We ran r²SCAN+rVV10 on BiScTe3 [R-3m] and found that its volume is 32.7 Å³/atom. When BaCo2NbN3 [P2_1/c] is calculated with r2SCAN, the volume is 14.8 Å³/atom. We ran LAK on ZnSi3P2 [C2] and found that its volume is 19.8 Å³/atom. We ran r²SCAN+rVV10 on Ag2BiGeO5 [P-1] and found that its volume is 14.4 Å³/atom. When ZrAsF [P2] is calculated with r²SCAN+rVV10, the volume is 16.9 Å³/atom. We ran r2SCAN on Sr2AlS3 [P2/c] and found that its volume is 25.6 Å³/atom. When CuAl2PN4 [Pc] is calculated with r2SCAN, the volume is 10.0 Å³/atom. We ran r2SCAN on Sr2CuNiCoFeN4 [P1] and found that its volume is 14.6 Å³/atom. We ran r²SCAN+rVV10 on Cu2RuTe3 [Pca2_1] and found that its volume is 19.9 Å³/atom. When Rh2Si2Se [P-4m2] (no spin) is calculated with r²SCAN+rVV10, the volume is 17.6 Å³/atom. We ran r2SCAN on Ta2NbO8 [P2] and found that its volume is 13.3 Å³/atom. We ran r²SCAN+rVV10 on Bi2FeMoO7 [Cc] and found that its volume is 13.4 Å³/atom. We ran r2SCAN on AuInHfO5 [P42_12] and found that its volume is 11.4 Å³/atom. We ran r²SCAN+U on CuCoInO4 [P1] and found that its volume is 11.5 Å³/atom. When NbCuSiSb [Cmcm] is calculated with r²SCAN+rVV10, the volume is 16.6 Å³/atom. We ran r²SCAN+rVV10 on TlAsTe2 [R-3m] and found that its volume is 30.2 Å³/atom.